Computed values

With PBEsol on r2SCAN geometries, we obtain for substitutional cobalt on the ruthenium site in RuSi (ruthenium monosilicide) (space group Pm-3m) (element-rich limits at μ$_i$ = μ$_i$(pure element) or where a vacancy formation energy reaches zero, other compounds neglected) (remark: not checked against measurements; a structure wasn't relaxed in its final electronic state) a heat of solution of bulk cobalt at the Ru-rich limit of 0.31 eV and a heat of solution of bulk cobalt at the Si-rich limit of -0.61 eV.